Computed values

1. HfO2 (Pca21), K on Hf's site: r2SCAN (remark: this charge state isn't settled) distance from the K atom to its nearest neighbour, O (charge +3) 2.36 Å, displacement of the K atom from the lattice site (charge +3) 0.52 Å, distance from the K atom to its nearest neighbour, O (charge -1) 2.40 Å, displacement of the K atom from the lattice site (charge -1) 0.44 Å, distance from the K atom to its nearest neighbour, O (charge -2) 2.29 Å, displacement of the K atom from the lattice site (charge -2) 0.17 Å